Task: estimate the rev-vdW-DF2 result for the reaction Rh(EtCp)(cod)* + O* → Rh(cyclo[C(CHCH3)CHCHCHCH])(cod)* + OH* on Rh(100) (cod: 1,5-cyclooctadiene) (remark: this method puts whole depositions too far uphill; an adsorbed state has a lower form, perhaps behind a barrier; an adsorbate's ring lies on the surface, and has nearly left its metal).
Answer: ΔE_rxn (species adsorbed separately) -2.08 eV

Task: estimate the rev-vdW-DF2 result for CH3CH2OH* dissociation to CH2CH2OH* + H* on CO/Ir(111) with 7.8 CO species/nm² (slab area 1.03 × 10⁻¹⁴ cm² per cell) (remark: not checked against measurements; the layer rearranges into a higher form than its reference, and a lower one may exist).
Answer: ΔE_rxn (species adsorbed separately) 0.37 eV